Crystal  Symmetry  Method  Remark  Formation energy [eV atom⁻¹]
Mo2Se8TaW  P-6m2  rev-vdW-DF2  -  -0.7
B6MgNb2  P6/mmm  HSE06  doubtful: it includes the strain energy of another functional's geometry  -0.7
BrCuO  Pna21  rVV10  -  -0.5
CdHg4Te5  I-4  PBEsol  -  -0.2